Simulation summary

Calculations on the recoil ejection of HfCl4 from the surface of a-HfO₂ with each replaced O exchanged for 2 Cl, 2.5 per nm², starting from the bare surface (12.88 eV outward normal kick, whole HfCl₄ moiety with shared ligands, anchored by 2 Hf-O and 4 Cl-Hf bonds, Hf 2.38 Å below the highest atom, 1.19 nm² cell, 0 K, 1 trajectory) with r2SCAN molecular dynamics (remark: may be off, as the trajectory didn't conserve energy well; a learned potential made the glass) yield a rise of the HfCl4 (at 20.04 fs) of 0.54 Å, a rise of the HfCl4 (at 41.04 fs) of 1.01 Å, a rise of the HfCl4 (at 71.04 fs) of 1.54 Å, a rise of the HfCl4 (at 107.04 fs) of 2.02 Å, a rise of the HfCl4 (at 155.04 fs) of 2.52 Å and a rise of the HfCl4 (at 215.04 fs) of 3.00 Å. With rev-vdW-DF2, we obtain for Ru(dmpd)2 adsorbed on Ru(10-15) precovered with 11.8 H per nm² (1.69 nm² cell, dmpd: 2,4-dimethylpentadienyl) (remark: this method missed its lab check on clean surfaces; an adsorbed state may be short-lived; it binds differently on the clean surface) a change in adsorption energy from the clean surface (positive if weaker) of 2.35 eV. With r2SCAN+rVV10, we obtain for a gain peak (mostly the antisymmetric C-H stretch of CH3 bonded to N) in the infrared difference spectrum (after less before, reacting groups only, field normal to the surface, 20 cm-1 line width) of the step Si-H* + Mo(NtBu)2(NMe2)2 → Si-Mo(NtBu)2(NMe2)* + HNMe2 on Si(100)-(2×1), with one H on each dimer atom (1.2 nm² cell) (remark: not checked against measurements; the product may have lower forms) an infrared intensity gained (per cell, as that of one line of the same height) of 50 km/mol. Calculations on Sc-P co-doped m-Hf₀.₅Zr₀.₅O₂ (P21/c), 6.25 cat% Sc and 6.25 cat% P (0 GPa, Hf₁₄Zr₁₄Sc₂P₂O₆₄ quasirandom supercell, single configuration) with HSE06 hybrid DFT (remark: not checked against measurements) yield a mean optical permittivity of 4.23. Calculations on O replacing Ge in zinc-blende Ge₀.₅Si₀.₅ (charge state -1, 1 unpaired e⁻, O relaxed off-site like an interstitial next to a vacancy, ordered model, free-carrier scattering excluded, N_d = 1×10²⁰ cm⁻³) with PBEsol (partly with r2SCAN force constants) + T-matrix and Boltzmann transport (remark: the same calculation in r2SCAN missed its lab check on dopants that give free carriers; leaves out scattering by the defect's spin or reorientation; from a small supercell, whose images affect the defect strongly; the real, disordered material conducts heat much less well; rough, as an atom is too loosely held to be harmonic; the force constants are rough) yield a mean phonon-defect scattering rate (0.5 THz) of 0.15 ns⁻¹, a mean phonon-defect scattering rate (1 THz) of 3.2 ns⁻¹, a mean phonon-defect scattering rate (1.5 THz) of 38 ns⁻¹, a mean phonon-defect scattering rate (2 THz) of 190 ns⁻¹, a mean phonon-defect scattering rate (3 THz) of 100 ns⁻¹ and a mean phonon-defect scattering rate (4 THz) of 110 ns⁻¹. Calculations on CH3CCHC(CH2)O adsorbed on Al/Cu-terminated η2-CuAl(001) (axes b < c < a) with r2SCAN+rVV10//rev-vdW-DF2 (remark: the same calculation in rev-vdW-DF2 missed its lab check) yield a formation energy (against CH4(g), H2O(g) and H2(g)) of 4.49 eV. Calculations on a 6-layer stack of BN in Ab Bc Ab Bc Ca Ab stacking (sites labeled bottom to top, uppercase for anions and lowercase for cations) with rev-vdW-DF2 with spin-orbit coupling (remark: not checked against measurements) yield a share of the valence band maximum on layer 6 from the bottom of 0.00 %, a conduction band minimum relative to the vacuum above (at M) of -1.599 eV, a share of the conduction band minimum on layer 1 from the bottom of 0.00 %, a share of the conduction band minimum on layer 2 from the bottom of 1 %, a share of the conduction band minimum on layer 3 from the bottom of 6 % and a share of the conduction band minimum on layer 4 from the bottom of 20 %. With rev-vdW-DF2//r2SCAN+rVV10, we obtain for the reaction N(g) → N(surface) on (010) face of orthorhombic NiSi (Pnma, b shortest), initially bare, with nitrogen adsorbed at an areal density of 7.1 atoms nm⁻² (1.13 nm² surface cell) (remark: not checked against measurements; a rebuilt layer, which a real surface needn't reach; the starting surface has a lower form) a mean reaction energy (from zero up to this coverage) of -6.19 eV. With HSE06 hybrid DFT, we obtain for an Y–La defect pair (Y(Zr)–La(Zr)) in monoclinic ZrO₂ (P2₁/c, no. 14) (charge -1, spin 1/2, about C1 symmetry, nucleus: Y with 7 O at 2.16 to 2.48 Å, part of the defect, 2.17 Å from the atom with the most spin) (remark: this charge is never the stable one; the isotropic part lacks core polarization) an isotropic ⁸⁹Y hyperfine coupling a of 8.05 MHz and an axial ⁸⁹Y hyperfine coupling b (A∥ = a + 2b) of -0.51 MHz. Calculations on the band of the C-C stretch of CH bonded to two C and Ru (mixed with the bend of CH bonded to two C and Ru; the higher in wavenumber of 2 such; 2 modes per cell) at the reacting site before the step O-Ru(C5H5)* + HCOOH → O-Ru(O2CH)* + CpH (earlier: RuCp2 binds at O-H and loses Cp as CpH) on SiO₂(101) (α-cristobalite, 4.9 single silanols/nm²) (cell area 1.6 nm²) with DFT (PBEsol) (remark: such values missed their lab check in r2SCAN+rVV10) yield a harmonic wavenumber (intensity-weighted mean) of 1352 cm-1. Calculations on initially bare cubic TaN(100), after replacing 7.8 N per nm² by 2 O each (0.77 nm² cell) with r2SCAN+rVV10 (remark: a rebuilt layer, which a real surface needn't reach; r2SCAN+rVV10's magnetism here may be an artefact; the slab may be too thin; the starting surface has a lower form) yield a mean Bader charge (added O bonded to 2 Ta) of -1.20 e and a mean O-Ta bond length (added O bonded to 2 Ta) of 1.936 Å. With harmonic transition-state theory on rev-vdW-DF2, we obtain for the reaction Cu(hfac)(cod)* → Cu(hfac)* + cod* on Al-terminated θ-CuAl2(001) precovered with 1.6 CH3CH(CH2)CH3 per nm² (1.83 nm² cell, cod: 1,5-cyclooctadiene, hfac: hexafluoroacetylacetonate) (remark: this method missed its lab check on clean surfaces' barriers; the surface itself rearranges; an adsorbed state may be short-lived; it may split as it lands; the layer has a lower arrangement that the search missed; the saddle has no imaginary mode on a rigid slab; the layer rearranges into a lower form than its reference; may be too fast, as any rise to the separated fragments isn't counted; further bonds break past the saddle) a log10 of the forward rate constant in s⁻¹ (200 °C) of 1.7, a log10 of the forward rate constant in s⁻¹ (300 °C) of 3.7 and a log10 of the forward rate constant in s⁻¹ (400 °C) of 5.2. With HSE06 hybrid DFT, we obtain for a Ta–La defect pair (Ta(Hf)–La(Zr)) in ordered Hf₀.₅Zr₀.₅O₂ (Pc, no. 7) (polar orthorhombic phase, Hf and Zr in alternate (001) planes, charge -1, spin 1/2, about C1 symmetry, nucleus: La with 8 O at 2.25 to 2.93 Å, part of the defect, 3.74 Å from the atom with the most spin) (remark: hardly checked against measurements for such a metal; the isotropic part lacks core polarization) an isotropic ¹³⁹La hyperfine coupling a of -0.32 MHz and an axial ¹³⁹La hyperfine coupling b (A∥ = a + 2b) of 0.43 MHz. Calculations on the reaction Si-O + H2 → Si-H + H-O of one molecule with one Si-O bond in MgSiO₃ with an amorphous structure (at one 1.56 Å bond picked for a low transition state, with the attacked Si bonded to 4 O, and the leaving O to 1 Si and 1 Mg at an angle of 144° to the bond, before the molecule comes) with r2SCAN+rVV10 (remark: a learned potential made the glass) yield a Bader charge of the attacked Si of 3.24 e and a Bader charge of the leaving O of -1.60 e. Calculations on Al- and Cl-doped o-ZrO₂ (Pca2₁), Al on 3.12% of cation sites and Cl on 1.56% of anion sites (stress-free, one Zr₃₁AlO₆₃Cl SQS, monodomain, 1 = long axis, 3 = polarization direction with fluorite as the nonpolar reference) with r2SCAN meta-GGA (remark: not checked against measurements) yield a piezoelectric constant e33 of -1.68 C/m², a piezoelectric constant e31 of -2.36 C/m², a piezoelectric constant e32 of -2.08 C/m², a piezoelectric constant e15 of -0.40 C/m² and a piezoelectric constant e24 of 0.66 C/m². Calculations on a vacancy–Mg defect pair (V(P)–Mg(Ga)) in GaP (charge +1, spin 1/2, about C3v symmetry, nucleus: Ga with 4 P at 2.36 to 2.39 Å, 3.66 Å from the atom with the most spin, mean of 6 alike) with DD-PBE0 on HSE06 geometries (remark: this charge is never the stable one) yield a net spin on the atom (in its Voronoi cell) of 0.007 electrons.